Au(001)/YOF(0001) interface | r2SCAN+rVV10 (remark: this method failed a lab check: a work of adhesion's change between two substrates) | ideal work of separation 0.460 J/m^2 | min(W_sep, 2γ_metal) 0.464 J/m^2 | angle of contact 132 degrees
SiO2(01-11) [P3221]/AlAsO4(01-12) [P3121] junction | r2SCAN+rVV10 with HSE06 band edges | valence band lineup (SiO2 measured from AlAsO4) 0.326 eV | conduction band lineup (SiO2 measured from AlAsO4) 1.96 eV
1L-MoSSe (Se side down)/Pd(111) interface | r2SCAN+rVV10 | unrelaxed work of adhesion 1.29 J/m^2 | interfacial separation d_int 2.40 Å | WF of the contact 5.28 eV | change in vacuum level upon adsorption of the 2D material 0.186 eV
P21/c Co2Al9(001) on P42/mnm GeO2(100) | r2SCAN+rVV10 (remark: this method failed a lab check: work of separation) | ideal work of separation 2.06 J/m^2